Compound, Space group, Case, Theory, Result
orthorhombic CsSe3TmZn, Cmcm, evaluated at temperature T = 600 K, r2SCAN+rVV10, frequency at which the normalised accumulated lattice thermal conductivity reaches 50% 39 cm⁻¹; frequency at which the normalised accumulated lattice thermal conductivity reaches 90% 104 cm⁻¹
triclinic SScSe, P-1, -, r2SCAN meta-GGA, highest longitudinal-optic (LO) polar mode frequency 358 cm⁻¹